{"compound": "monoclinic ordered Mg0.375Zn0.5Cd0.125S", "space_group": "Pm, #6", "method": "PET-OMAD-S+D3(BJ) (machine-learned potential)", "formation energy from the elements [eV/atom]": -1.06}
{"compound": "zinc-blende silicon carbide", "system": "carbon-site phosphorus, with 3.7% phosphorus", "method": "DFT-PBE", "remark": "doubtful", "total magnetic moment per cell [μ_B]": 0.304, "maximum atom-resolved spin moment [μ_B]": 0.002}